DFT results

## CoNi3Si8 (Cmmm), Ag substituting for Ni (site 1 of 2), 1 in 6
DFT (PBE) results
lattice constant a: 7.797 Å
lattice constant b: 10.91 Å
lattice constant c: 3.890 Å
mean distance from the doped site to its 8 nearest neighbours: 2.524 Å
change in volume per atom: 4.627 %

## LiNbO3-type lithium tantalate(11-20) surface, 10.4 Å thin film
r2SCAN meta-GGA results
electron affinity: 3.11 eV

## iron diantimonide(110) surface (Pnnm, No. 58), 8.6 Å thin film
WC results
remark: doubtful
density of states within about 0.2 eV of the Fermi level: 1.036 states/eV per atom

## LiCrPBr (P3m1, No. 156)
DFT (PBEsol) results
volume: 17.4 Å³ per atom

## Bi2Sb2Se3Te3, sheet
HSE06@PBE results
remark: doubtful
ionization potential: 5.90 eV

## TaNbAsP (Imm2), (010) surface, 6.8 Å film
optB88-vdW results
work function: 4.58 eV

## GaAl3PSb3(010) surface (Cm, No. 8), 8.5 Å thin film
PW91 results
computed band gap: 0.83 eV

## SnGe3Se8 (P-4, No. 81), Si_Ge (site 1 of 2), sublattice concentration 1/6
PW91 results
remark: doubtful: it includes the strain energy of another functional's geometry
substitution energy: -0.57 eV